Calculated properties

- cubic VCr₄Al (F4̄3m): r2SCAN+rVV10 density of states within about 0.4 eV of the Fermi level 0.532 states/eV per atom
- cubic Fe₄Co₈InGa₃ (Pm3̄m): PBEsol volume 11.5 Å³ per atom
- monoclinic Co₄P₄Te₃Se (Pc): SOGGA (remark: doubtful: the gap is so narrow that the bands may be inverted) hole mass (harmonic mean over directions) 0.491 m_e
- W2V2S7Se (P3m1): TM density of states within about 0.4 eV of the Fermi level 0.216 states/eV per atom, spin polarisation near the Fermi level -25.28 %, largest spin moment on one atom 0.823 μB
- tetragonal Ta₅Te₂ (I4/mmm): rVV10 elastic constant C33 76.41 GPa, elastic constant C44 9.57 GPa, Poisson's ratio (Hill average) 0.311
- tetragonal ZrV₂Ga₄ (I4/mmm): PET-OMat-S (machine-learned potential) volume 15.7 Å³ per atom
- pyrite iridium(IV) oxide: mBEEF density of states within about 0.4 eV of the Fermi level 0.620 states/eV per atom
- Ge5Si (C2/m): r2SCAN formation energy 0.01 eV per atom
- tetragonal CsF₂ (I4/mmm): PBEsol bulk modulus 23 GPa
- Mg2CdZnTe4 (Pmm2): PBE0+SOC theoretical widest gap near the Fermi level 2.804 eV, theoretical gap between filled and empty levels 2.804 eV
- Cs2LiFeCl6, (110) film, about 14 Å thick, with Br for the outermost Cl: HSE06 electron affinity 5.44 eV
- cubic IrPtSi (F4̄3m): r2SCAN density of states within about 0.2 eV of the Fermi level 0.283 states/eV per atom, mean Fermi velocity 10.95 10⁵ m/s
- tetragonal FeMoO₄Cl (P4/nmm), free-standing 2D crystal, N = 2 layers: optB88-vdW (remark: not the ground state) magnetic moment 0.71 μB per atom
- SrCa3Au4 (P4/mmm), neutral Ca-on-Au antisite, 32-atom cell: r2SCAN+SOC density of states within about 0.4 eV of the Fermi level 0.584 states/eV per atom
- Sc3GeS2, (001) film, about 11 Å thick ({110} on the underlying cubic axes), with Ga for the outermost Sc: HSE12s theoretical band gap 0.00 eV
- orthorhombic In₃Ga₂PSb₄ (Imm2), (100) slab, 6.6 Å thick film: r2SCAN ionization energy 4.73 eV